Computed values

Compound & Symmetry & Case & Method & Result \\
\hline
Sc4InN5 & R-3m & +1.6% biaxial strain in the (0001) plane & MACE-MPA-0 (machine-learned potential) & energy relative to the unstrained cell 8.233 meV/atom; mean in-plane stress, positive in tension 6.838 GPa \\
Be2YNbSi2 & P-3m1, trigonal & (0001)-plane biaxial strain: +1% & MACE-MPA-0 (machine-learned potential) & energy relative to the unstrained cell 2.550 meV/atom; mean in-plane stress, positive in tension 2.693 GPa \\
NaH2AlCO5 & Imma & +1% uniaxial strain along [001] & PET-OMat-S (machine-learned potential) & energy relative to the unstrained cell 0.176 meV/atom; uniaxial stress, positive in tension 0.584 GPa \\
Cd6S5Se & Cm, monoclinic & (001)-plane biaxial strain: +2% & PBEsol & energy relative to the unstrained cell 3.877 meV/atom; mean in-plane stress, positive in tension 1.321 GPa \\